Calculated properties

With DFT-r2SCAN, we obtain for SrCa(SO4)2 (P-3m1) a highest mode slope of 4.0 cm-1/GPa, a highest mode Gruneisen parameter of 0.21, a least Gruneisen parameter of modes from 50 cm-1 of -18.4 and a bulk modulus of 63 GPa.
Calculations on AgAlGeSe$_4$ (I-4, No. 82) with r2SCAN+rVV10 yield a highest mode slope of 5.1 cm-1/GPa, a highest mode Gruneisen parameter of 0.55, a least Gruneisen parameter of modes from 50 cm-1 of 0.1 and a bulk modulus of 39 GPa.
With DFT-r2SCAN, we obtain for Ta3Sb (Pm-3n) a highest mode slope of 2.3 cm-1/GPa, a highest mode Gruneisen parameter of 2.15, a least Gruneisen parameter of modes from 50 cm-1 of 1.6 and a bulk modulus of 199 GPa.
Calculations on manganese(IV) selenite (Mn(SeO$_3$)$_2$) (P2$_1$/c, No. 14) with r2SCAN+U yield a highest mode slope of 0.2 cm-1/GPa, a highest mode Gruneisen parameter of 0.01, a least Gruneisen parameter of modes from 50 cm-1 of -0.3 and a bulk modulus of 36 GPa.
Calculations on samarium tribromide (SmBr$_3$) (Cmcm, No. 63) with r2SCAN+rVV10 yield a highest mode slope of 0.1 cm-1/GPa, a highest mode Gruneisen parameter of 0.01, a least Gruneisen parameter of modes from 50 cm-1 of 0.01 and a bulk modulus of 22 GPa.
When PbO (Pbcm) is measured, the bulk modulus is 22.7 GPa (massicot, single crystal, isothermal, single-crystal XRD compression). With r2SCAN+rVV10, we obtain for β-PbO (Pbcm) a highest mode slope of -8.5 cm-1/GPa, a highest mode Gruneisen parameter of -0.48, a least Gruneisen parameter of modes from 50 cm-1 of -0.48 and a bulk modulus of 25 GPa.
With DFT-r2SCAN, we obtain for Y$_3$Ni$_4$B$_4$C$_3$ (I4/mmm, No. 139) a highest mode slope of 6.4 cm-1/GPa, a highest mode Gruneisen parameter of 0.90, a least Gruneisen parameter of modes from 50 cm-1 of 0.6 and a bulk modulus of 179 GPa.
Calculations on Ba$_2$TaO$_4$ (I4/mmm, No. 139) with DFT-r2SCAN yield a highest mode slope of 9.3 cm-1/GPa, a highest mode Gruneisen parameter of 2.14, a least Gruneisen parameter of modes from 50 cm-1 of 0.49 and a bulk modulus of 124 GPa.